Sn2Ge5C (Cmm2, #35) ((100) plane strained biaxially by -0.8%) was studied in r²SCAN, where its first-shell Ge bond distance (max.) equals 2.592 angstrom and its lattice strain Δd/d_0 of the (100) planes equals 0.495 %.
Within r²SCAN, orthorhombic NiGe (Pnma) (+0.8% biaxial strain in the (010) plane) is found to have a first-shell Ge bond distance (max.) of 2.496 angstrom and a lattice strain Δd/d_0 of the (010) planes of -1.125 %.
the titanium lead germanide Ti8PbGe3 (Imm2, #44) was studied in r²SCAN, where its first-shell Ge bond distance (max.) equals 2.995 angstrom.
Within r²SCAN, Si6CSn2Ge3 (C2) (+0.8% biaxial strain in the (001) plane) is found to have a first-shell Ge bond distance (max.) of 2.527 angstrom and a lattice strain Δd/d_0 of the (001) planes of -0.457 %.
Within r²SCAN, Sn2Si3Ge3 (Pm) (+1% uniaxial strain along [001]) is found to have a first-shell Ge bond distance (max.) of 2.653 angstrom and an avg. transverse strain ε_T of -0.180 %.
monoclinic Cu2GeS3 ((001) plane strained biaxially by +0.75%) was studied in r²SCAN, where its first-shell Ge bond distance (max.) equals 2.349 angstrom and its lattice strain Δd/d_0 of the (001) planes equals -0.494 %.
thortveitite-type Sc2Ge2O7 (C2/m, #12) ((100) plane strained biaxially by +0.75%) was studied in HSE06, where its first-shell Ge bond distance (max.) equals 1.765 angstrom and its lattice strain Δd/d_0 of the (100) planes equals -0.750 %.
Within HSE06+D3, ordered Si0.5Ge0.5Cl2 (Pmn2_1, #31) is found to have a first-shell Ge bond distance (max.) of 2.407 angstrom.
ordered Si0.5Ge0.5 (Imm2, #44) ((001) plane strained biaxially by -2.4%) was studied in r²SCAN, where its first-shell Ge bond distance (max.) equals 2.455 angstrom and its lattice strain Δd/d_0 of the (001) planes equals 1.671 %.
Within r²SCAN, ordered W0.5Mo0.5Si0.5Ge1.5 (Cm, #8) ([100] axis strained uniaxially by -1%) is found to have a first-shell Ge bond distance (max.) of 2.739 angstrom and an avg. transverse strain ε_T of 0.179 %.
ordered Sn0.5Ge0.5O2 (Cmmm, #65) was studied in r²SCAN, where its first-shell Ge bond distance (max.) equals 1.941 angstrom.
Within r²SCAN, the lanthanum zirconium scandium germanide La2ZrScGe2 (Immm, #71) (at 2 GPa) is found to have a first-shell Ge bond distance (max.) of 3.282 angstrom and a volume strain ε_V of -2.902 %.
Within HSE06, ordered Ge0.3Si0.7 (Imm2, #44) is found to have a first-shell Ge bond distance (max.) of 2.433 angstrom.
ordered Ge0.5Si0.5O2 (Cmmm, #65) ((001) plane strained biaxially by -2%) was studied in r²SCAN, where its first-shell Ge bond distance (max.) equals 1.871 angstrom and its lattice strain Δd/d_0 of the (001) planes equals 1.211 %.
Within PBEsol, SnGe8Pb3 (Pmm2) (at 1.5 GPa) is found to have a first-shell Ge bond distance (max.) of 2.682 angstrom and a volume strain ε_V of -2.797 %.